Computed values

Y₂Te₄O₁₁ (C2/c) by r2SCANh -> calculated smallest direct band-gap energy Eg,dir 4.71 eV, calculated fundamental gap including spin–orbit effects 4.58 eV, density ρ 5.84 g/cc, formation energy ΔEcp relative to the most competing phases -12 meV/atom
CoPtO2 (R-3m) by r2SCAN meta-GGA -> density ρ 11.61 g/cc, formation energy ΔEcp relative to the most competing phases -113 meV/atom, cohesive energy of the solid 5.10 eV/atom, total DOS at the Fermi energy 0.10 per eV per atom
Nd(C₄H₁₀O₄)Cl₃·6H₂O (P1̄) by HSE06 hybrid DFT (remark: 4f levels left out) -> calculated bandgap energy 6.69 eV
langasite-type La₃Ga₅ZrO₁₄ by r2SCAN, for one domain at 0 K -> absolute value of the piezoelectric charge constant d33 along the c axis 0.0 pC/N